Computed values

At the rev-vdW-DF2 level, hexagonal TiMoS2Te2 (P-6m2) (lattice parameters set to HfMoS2Te2 values) shows a mean distance to the nearest neighbour of 2.619 Å and a mean distance from the Ti site to its 6 nearest neighbours of 2.504 Å.

According to PBEsol, monoclinic platinum nickel silicide (Pt5NiSi6) (C2/m) (lattice parameters set to Co5NiSi6 values) has a mean distance to the nearest neighbour of 2.325 Å and a mean distance from the Pt site to its first shell of neighbours of 2.538 Å.

At the r2SCAN level, monoclinic barium cadmium titanium selenide (BaCdTiSe4) (P2_1/m) ((100) in-plane biaxial strain of +2%, no out-of-plane cell relaxation) shows a mean distance to the nearest neighbour of 2.561 Å, a shortest distance from Ti to its first shell of neighbours of 2.392 Å and a longest distance from Ti to its first shell of neighbours of 2.398 Å.

At the PBEsol level, orthorhombic intermetallic Sc6CoNi (Pmmm) (+2.4% [010] uniaxial strain, lateral dimensions fixed) shows a mean distance to the nearest neighbour of 2.805 Å, a shortest distance from Sc to its first shell of neighbours of 2.686 Å and a longest distance from Sc to its first shell of neighbours of 3.327 Å.

According to r2SCAN, tetragonal Lu2GeTe (I-42d) (lattice parameters set to In2GeTe values) has a mean distance to the nearest neighbour of 2.707 Å and a mean distance from the Lu site to its 4 nearest neighbours of 2.778 Å.

At the PBEsol level, LiFeO2 (I41/amd) (spins up-up-down-down) shows a mean distance to the nearest neighbour of 1.947 Å.

According to r2SCAN, PtMoO4 (P2/c) (on the lattice of NiMoO4) has a mean distance to the nearest neighbour of 1.960 Å and a mean distance from the Pt site to its 6 nearest neighbours of 2.000 Å.

According to rev-vdW-DF2, monoclinic Au2N2C2SO (Pm) (lattice parameters set to Ag2N2C2SO values) has a mean distance to the nearest neighbour of 1.457 Å and a mean distance from the Au site to its 2 nearest neighbours of 2.027 Å.

According to PBEsol, cubic intermetallic NbMoRuCo (F-43m) (+2.4% [111] uniaxial strain, lateral dimensions fixed) has a mean distance to the nearest neighbour of 2.607 Å, a shortest distance from Mo to its first shell of neighbours of 2.600 Å and a longest distance from Mo to its first shell of neighbours of 2.818 Å.

At the r2SCAN level, IrMgIn3 (Pm-3m) (on the lattice of CoMgIn3) shows a mean distance to the nearest neighbour of 2.663 Å and a mean distance from the Ir site to its 6 nearest neighbours of 2.459 Å.

At the r²SCAN+rVV10 level, trigonal tantalum tungsten vanadium telluride (Ta2WVTe8) (P3m1) ((0001) in-plane biaxial strain of +1.6%, no out-of-plane cell relaxation) shows a mean distance to the nearest neighbour of 2.776 Å, a shortest distance from V to its first shell of neighbours of 2.734 Å and a longest distance from V to its first shell of neighbours of 2.735 Å.

According to r2SCAN, monoclinic zinc nitride (ZnN2) (C2/m) (lattice parameters set to HgN2 values) has a mean distance to the nearest neighbour of 1.870 Å.

At the HSE06 level, La2CrAlO6 (P4/mmm) (on the lattice of Ac2CrAlO6) shows a mean distance to the nearest neighbour of 2.086 Å and a mean distance from the La site to its 12 nearest neighbours of 2.749 Å.

According to r2SCAN, orthorhombic calcium manganese oxide (CaMn2O5) (Pmmn) (lattice parameters set to CaV2O5 values) has a mean distance to the nearest neighbour of 1.851 Å and a mean distance from the Mn site to its first shell of neighbours of 1.704 Å.

At the PBEsol level, HfSiTe (P4/nmm) (on the lattice of HfSiSe) shows a mean distance to the nearest neighbour of 2.668 Å and a mean distance from the Te site to its 4 nearest neighbours of 2.781 Å.

At the HSE06 level, tetragonal copper manganese hafnium sulfide (Cu2MnHfS4) (I-42m) ((010) in-plane biaxial strain of +2%, no out-of-plane cell relaxation) shows a mean distance to the nearest neighbour of 2.399 Å, a shortest distance from Hf to its first shell of neighbours of 2.416 Å and a longest distance from Hf to its first shell of neighbours of 2.422 Å.

At the r²SCAN+rVV10 level, tetragonal intermetallic AuSnBi (I4mm) (lattice parameters set to AgSnBi values) shows a mean distance to the nearest neighbour of 3.005 Å.

According to r2SCAN, rhombohedral lutetium(III) selenide (R-3) (lattice parameters set to Sc2Se3 values) has a mean distance to the nearest neighbour of 2.695 Å and a mean distance from the Lu site to its 6 nearest neighbours of 2.740 Å.

At the HSE06 level, orthorhombic perovskite barium titanate (+1.5% shear, axes [010] and [100]) shows a mean distance to the nearest neighbour of 2.047 Å, a shortest distance from Ba to its first shell of neighbours of 2.757 Å and a longest distance from Ba to its first shell of neighbours of 2.996 Å.

At the r2SCAN level, Ni4Cu3 (I4/mmm) (+1.5% biaxial strain in the (001) plane, other dimensions held) shows a mean distance to the nearest neighbour of 2.472 Å, a shortest distance from Cu to its first shell of neighbours of 2.519 Å and a longest distance from Cu to its first shell of neighbours of 2.559 Å.

According to PBEsol, La2NiCuGe2 (P-6m2) (+2% biaxial strain in the (0001) plane, other dimensions held) has a mean distance to the nearest neighbour of 2.693 Å, a shortest distance from Ge to its first shell of neighbours of 2.450 Å and a longest distance from Ge to its first shell of neighbours of 2.450 Å.

At the HSE06 level, a sheet of Mo2S2SeTe (+0.8% biaxial strain in its plane) shows a mean distance to the nearest neighbour of 2.460 Å, a height between the outermost atoms of 3.486 Å, a shortest distance from Te to its first shell of neighbours of 2.691 Å and a longest distance from Te to its first shell of neighbours of 2.696 Å.

According to PBEsol, Co2AgPd (P21/m) (on the lattice of Co2NiPd) has a mean distance to the nearest neighbour of 2.409 Å and a mean distance from the Ag site to its 12 nearest neighbours of 2.608 Å.

According to PBEsol, orthorhombic rhenium silicide (Re5Si) (Cmmm) (lattice parameters set to Re5Ga values) has a mean distance to the nearest neighbour of 2.680 Å and a mean distance from the Si site to its 12 nearest neighbours of 2.749 Å.